Simulation summary

Formula  Symmetry  System  Theory  Result
NaSrHgBi  #216  -4.5% biaxial strain in the (001) plane  mTASK  calculated bandgap energy 1.15 eV
Ba$_4$Ge  #87  -  r²SCAN  mean atomic volume 51.4 Å³ per atom